Calculated properties

| compound | symmetry | system | theory | result |
|---|---|---|---|---|
| Sc$_{3}$GaO | Pm-3m | - | DFT-r2SCAN | N(E) within ~0.2 eV of E$_{F}$ 0.590 states/eV per atom; direction-averaged Drude plasma frequency 3.642 eV; mean ρ$_{0}$ × λ over crystal directions 14.26 10⁻¹⁶ Ω m² |
| ZrTaSi | I4/mmm | applied [001]–[100] shear of +4.5% | HSE12 | N(E) within ~0.2 eV of E$_{F}$ 0.304 states/eV per atom; strain energy per atom 11.70 meV/atom; shear stress 4.613 GPa |
| TiV$_{3}$C$_{2}$P$_{2}$ | P3m1 | - | WC | average volume per atom 11.2 Å^3/atom |
| Cu$_{2}$InGaS$_{4}$ | I-4 | - | DFT-HSE06 | calculated VBM–CBM gap 1.71 eV |
| LiTaIrAl | F-43m | - | DFT-PBEsol | elastic stiffness c44 145.9 GPa; Poisson's ratio from the Hill-averaged bulk and shear moduli 0.266; longitudinal sound velocity v$_{l}$ (polycrystalline) 5.285 km/s; transverse acoustic velocity v$_{T}$ in polycrystalline form 2.986 km/s; Debye temperature from elastic wave velocities 408.1 K |
| Zn$_{3}$CoN | P4/mmm | - | MACE-MPA-0 (machine-learned potential) | maximum zone-centre vibrational frequency of the computational cell 837.8 cm^-1 |
| LiYS$_{2}$ | I4$_{1}$/amd | +0.8% (001) biaxial strain | mBEEF | average volume per atom 20.8 Å^3/atom |
| Al$_{3}$GaAsSb$_{3}$ | Pmm2 | - | DFT-HSE06 | calculated VBM–CBM gap 1.20 eV |